Simulation summary

| compound | case | theory | remark | result |
|---|---|---|---|---|
| bromine-terminated silicon (100) in the 2×1 reconstruction (one Br at each end of every dimer) | one impact of a neutral 15 eV Ar atom, incident along the normal, on a line that passes 0.93 Å from Br 2.1 Å above the top and 0.70 Å from Si at the top, slab at 0 K, depths below the host's highest atom, negative above it | r2SCAN molecular dynamics | one trajectory, not a mean | projectile–nearest-atom separation at 51 fs 2.93 Å; projectile–nearest-atom separation at 63.3 fs 2.80 Å; projectile–nearest-atom separation at 76 fs 2.60 Å; projectile–nearest-atom separation at 90.4 fs 2.29 Å; projectile–nearest-atom separation at 123.4 fs 3.38 Å; projectile–nearest-atom separation at 138.4 fs 4.10 Å |
| bare (111) face of Pt | one impact of a neutral 4 eV Xe atom, impact at 45° to the surface normal on a slab at 0 K, incoming line at perpendicular distances of 1.63 and 1.95 Å from two uppermost Pt atoms, depth positive below the highest host atom and negative above | r2SCAN molecular dynamics | one trajectory, not a mean | projectile–nearest-atom separation at 1.3 fs 4.45 Å; projectile–nearest-atom separation at 27.2 fs 3.98 Å; projectile–nearest-atom separation at 53.7 fs 3.54 Å; projectile–nearest-atom separation at 80.1 fs 3.18 Å; projectile–nearest-atom separation at 107 fs 2.94 Å; projectile–nearest-atom separation at 135.9 fs 2.65 Å |
| bare W(110) | one impact of a neutral 25 eV Ar atom, incident along the normal, on a line that passes 0.87 Å from W at the top and 0.84 Å from W 2.1 Å below the top, slab at 0 K, depths below the host's highest atom, negative above it | r2SCAN molecular dynamics | one trajectory, not a mean | projectile–nearest-atom separation at 36.6 fs 1.88 Å; projectile–nearest-atom separation at 45.7 fs 2.03 Å; projectile–nearest-atom separation at 62.5 fs 2.54 Å; projectile–nearest-atom separation at 77.8 fs 3.47 Å; projectile–nearest-atom separation at 85.4 fs 3.79 Å; projectile–nearest-atom separation at 100.5 fs 4.64 Å |